{"formula": "ordered CsAl0.5In0.5C2O6", "sg": "#2", "xc": "DD-r2SCANH", "calculated E_g^dir [eV]": 8.079}
{"formula": "HfCa6S8", "sg": "#225", "case": "[111] axis strained by +3%, remaining dimensions unchanged", "xc": "HSE06", "calculated E_g^dir [eV]": 3.303, "harmonic mean of the directional hole effective masses [m0]": 0.679, "E_strain [meV atom⁻¹]": 5.917, "uniaxial stress (tension positive) [GPa]": 2.751}
{"formula": "C4H12Br6O4Ta2", "sg": "P-1", "xc": "r2SCAN+D3(BJ)", "calculated E_g^dir [eV]": 2.887}
{"formula": "NS2", "sg": "#102", "case": "under an applied pressure of 4 GPa", "xc": "r2SCANh", "calculated E_g^dir [eV]": 2.002}